Computed values

Y-Pd-In compound YPd2In2 (space group P21/m, No. 11)
functional: DFT (r2SCAN)
first-neighbor distance r(Pd–In): 2.65 angstrom
first-neighbor distance r(Y–Pd): 2.91 angstrom